formula  symmetry  functional  remark  E_mix (ref. CoSi2 and CoCu2, both Fm-3m) [meV per atom]
Co4Cu5Si3  P-43m  rev-vdW-DF2  doubtful: it includes the strain energy of another functional's geometry  -94.35